{"compound": "Al2CuLa8", "space_group": "C2/m", "method": "r²SCAN", "R(450 nm) [%]": 66, "R(550 nm) [%]": 66, "R(633 nm) [%]": 65, "R(650 nm) [%]": 65}
{"compound": "Ga16La4Pt3", "space_group": "P4/mmm", "method": "r²SCAN", "R(450 nm) [%]": 60, "R(550 nm) [%]": 61, "R(633 nm) [%]": 62, "R(650 nm) [%]": 62}
{"compound": "AuNb", "space_group": "P4/mmm", "method": "r²SCAN", "R(450 nm) [%]": 51, "R(550 nm) [%]": 57, "R(633 nm) [%]": 59, "R(650 nm) [%]": 59}
{"compound": "V2NiB2", "space_group": "P4/mbm", "method": "r²SCAN", "R(450 nm) [%]": 49, "R(550 nm) [%]": 53, "R(633 nm) [%]": 53, "R(650 nm) [%]": 54}
{"compound": "Ca2NiRuSn4", "space_group": "Amm2", "method": "r²SCAN", "R(450 nm) [%]": 46, "R(550 nm) [%]": 47, "R(633 nm) [%]": 44, "R(650 nm) [%]": 44}
{"compound": "As2SY3", "space_group": "Immm", "method": "r²SCAN", "R(450 nm) [%]": 30, "R(550 nm) [%]": 26, "R(633 nm) [%]": 23, "R(650 nm) [%]": 22}
{"compound": "AgNiSb4", "space_group": "P2_1/c", "method": "r²SCAN", "R(450 nm) [%]": 65, "R(550 nm) [%]": 68, "R(633 nm) [%]": 67, "R(650 nm) [%]": 67}
{"compound": "ordered Mg0.7Zn0.3", "space_group": "P6_3mc", "method": "r²SCAN", "R(450 nm) [%]": 84, "R(550 nm) [%]": 83, "R(633 nm) [%]": 83, "R(650 nm) [%]": 83}
{"compound": "Ga2IrRhSr", "space_group": "I-4m2", "method": "r²SCAN", "R(450 nm) [%]": 49, "R(550 nm) [%]": 49, "R(633 nm) [%]": 58, "R(650 nm) [%]": 59}
{"compound": "PdZn2Zr", "space_group": "P2_1/m", "method": "r²SCAN", "R(450 nm) [%]": 54, "R(550 nm) [%]": 57, "R(633 nm) [%]": 53, "R(650 nm) [%]": 53}
{"compound": "GaMn2Pd4Sb", "space_group": "R-3m", "method": "r²SCAN", "R(450 nm) [%]": 39, "R(550 nm) [%]": 41, "R(633 nm) [%]": 49, "R(650 nm) [%]": 52}
{"compound": "Fe2Co", "space_group": "Cmcm", "method": "r²SCAN", "R(450 nm) [%]": 50, "R(550 nm) [%]": 52, "R(633 nm) [%]": 54, "R(650 nm) [%]": 54}